First-principles data

According to r²SCAN, a (110)-oriented surface of cubic MnCo [Pm-3m, No. 221] has a specific surface energy of 2.44 J m⁻². According to HSE, orthorhombic BeAlVO4 [Pnma, No. 62] has a calculated minimum direct band gap of 2.69 eV. At the r²SCAN level, a (31-1)-oriented surface of monoclinic Li2Ta5Ru3Ir3Al2Sn3 [C2, No. 5] (remark: may be polar) shows a specific surface energy of 2.30 J m⁻². At the HSE level, orthorhombic RbCaCl3 [Pnma, No. 62] shows a calculated minimum direct band gap of 6.97 eV and a calculated E_gap with SO coupling of 6.94 eV. According to r²SCAN, orthorhombic Zn2Be2Se3S [Pmn21, No. 31] has a calculated band gap Eg of 3.13 eV. At the HSE level, rhombohedral CuPF6 [R-3, No. 148] shows a calculated minimum direct band gap of 3.86 eV. At the r²SCAN level, a (01-11)-oriented surface of trigonal CuScTi2N4 [P-3m1, No. 164] shows a specific surface energy of 1.66 J m⁻². According to r²SCAN, cubic NiBeP [F-43m, No. 216] has a volume of 11.2 Å³/atom. According to r2SCAN+rVV10, cubic IrAsTe [P213, No. 198] has a density ρ of 11.08 g cm⁻³, a formation energy ΔEcp relative to the most competing phases of -64 meV per atom and an atomization energy per atom of 4.87 eV per atom. Experimentally, IrAsTe (pyrite-type derivative) has a density of 11.19 g/cm³ (298 K, X-ray density). According to an optimally tuned hybrid (PBE-based, with a spin-orbit correction), WZ AlAs has a min. direct gap minus Eg (optimally tuned hybrid DFT) of 0.17 eV. According to r2SCAN+rVV10, trigonal NaGe10MoTe8Se4 [P3m1, No. 156] has a ΔHf of -0.17 eV per atom. According to HSE, tetragonal Be2GeSiAs4 [I-4, No. 82] has a calculated minimum direct band gap of 1.72 eV and a calculated E_gap with SO coupling of 1.15 eV. At the r²SCAN level, a (001)-oriented surface of monoclinic Ba3CaCu5Ag [P21/m, No. 11] shows a vacuum work function of 2.45 eV. At the r²SCAN level, orthorhombic WAlGe [Fdd2, No. 43] shows a modulus of rigidity (G) of 109 GPa and a Young's modulus of elasticity of 275 GPa. At the RPBE level, a (010)-oriented surface of orthorhombic Pd13Be11Ga2 [Cmmm, No. 65] (remark: on (010), nearest to Ga) shows a final-state energy EFS for CH4 dissociation (adjacent fragments, RPBE) of 1.58 eV. At the HSE level, orthorhombic GaO [Imm2, No. 44] shows a calculated minimum direct band gap of 2.84 eV and a calculated E_gap with SO coupling of 2.82 eV. At the r²SCAN level, orthorhombic TlZnInF6 [Pnma, No. 62] shows a self-trapping energy for holes of 1.17 eV and an energy of the self-trapped hole level above the valence band maximum of 2.93 eV. According to r²SCAN, MgRhGa2 [P21/c] has a density ρ of 6.83 g cm⁻³, a formation energy ΔEcp relative to the most competing phases of -53 meV per atom, an atomization energy per atom of 3.77 eV per atom and a N(EF) of 0.23 per eV per atom. At the HSE06+D3 level, monoclinic Pb2UO5 [C2/c, No. 15] shows a calculated band gap Eg of 3.22 eV. At the r2SCAN+rVV10 level, a (11-1)-oriented surface of monoclinic Ag3BiF6 [P21/c, No. 14] shows an electron affinity (semilocal DFT) of 3.16 eV and an ionization potential (semilocal DFT) of 5.78 eV. At the r²SCAN level, a (112)-oriented surface of tetragonal Ba2ZnO2Te [P4/mbm, No. 127] shows an E_vac − E_VBM of 3.34 eV. At the HSE level, monoclinic Si2O3S [C2/m, No. 12] shows a calculated minimum direct band gap of 6.30 eV. According to r²SCAN, orthorhombic CsTiON [Pbca, No. 61] has a density ρ of 4.51 g cm⁻³, a formation energy ΔEcp relative to the most competing phases of 18 meV per atom and an atomization energy per atom of 5.24 eV per atom. At the r2SCAN+U level, monoclinic PbCuV2O8 [C2/m, No. 12] shows a K0 of 84 GPa. According to r²SCAN, monoclinic LiCa3GdPd11O16 [Cm, No. 8] has a ΔHf of -1.48 eV per atom. According to r2SCAN+rVV10, rhombohedral BiScTe3 [R3m, No. 160] has a volume of 32.4 Å³/atom. At the r²SCAN level, the (001) surface of TlSrPb3V3O12 [P-1] shows a specific surface energy of 0.26 J m⁻². At the r²SCAN level, a (01-12)-oriented surface of trigonal Gd3O4 [P-3m1, No. 164] shows a specific surface energy of 0.99 J m⁻². According to r²SCAN, tetragonal YNi6Si6 [P4/nbm, No. 125] has a volume of 12.9 Å³/atom. According to RPBE, a (010)-oriented surface of orthorhombic TiMoB2 [Amm2, No. 38] has a RPBE Ead(CO) of -2.69 eV. According to r²SCAN, trigonal KCuIr2O6 [P-31m, No. 162] has a weighted surface energy of the Wulff shape of 0.55 J m⁻², an ECS flatness of 2.5, an equilibrium crystal shape (ECS) elongation of 1 and an E_form (5 nm NP) of -0.880 eV per atom. At the r²SCAN level, Cr4Nb9S16 [C2] (remark: the magnetic order is undecided) shows a net magnetization of 0.00 μ_B/atom.